crystal	symmetry	case	method	result
Zn-Zr-Rh compound ZnZrRh	P4/nmm, tetragonal	-	MACE-MPA-0 (machine-learned potential)	maximum phonon frequency at Γ (simulation cell) 197.2 cm^-1
InAl4PAs4	R3m	+1.5% uniaxial strain along [0001]	HISS	computed lowest direct band-gap energy E_dir 2.136 eV